First-principles data

Compound  System  Functional  Mixing energy relative to isostructural HfSnS2Se2 and HfSnTe2Se2 sheets [meV/atom]
Hf2S3Se4Sn2Te  2D form  RPBE  -13.15